According to r²SCAN+rVV10, Cs2Ga6Ge3S14 (P-3m1) has a calculated direct gap E_g^dir of 2.35 eV.
According to r²SCAN, Sm2TiO5 (Pnma) has an effective mass of electrons of 2.60 m0.